DFT results

* CaTm2O4 in Fd-3m, temperature: 600, mass of: Ca, mass: 167.0: Boltzmann equation in r2SCAN, with Ca's mass set to 167 mean lattice thermal conductivity at 600 K by the Boltzmann equation in r2SCAN, with one element's mass changed 6.84 W/(m K), lattice thermal conductivity in its best direction at 600 K by the Boltzmann equation in r2SCAN, with one element's mass changed 6.84 W/(m K), lattice thermal conductivity in its worst direction at 600 K by the Boltzmann equation in r2SCAN, with one element's mass changed 6.84 W/(m K), ratio of the best direction's lattice thermal conductivity to the worst's at 600 K by the Boltzmann equation in r2SCAN, with one element's mass changed 1.00, mean lattice thermal conductivity with one isotope of each element at 600 K by the Boltzmann equation in r2SCAN, with one element's mass changed 6.89 W/(m K), mean width of the phonons, as a share of their frequency, at 600 K by the Boltzmann equation in r2SCAN, with one element's mass changed 3.64 %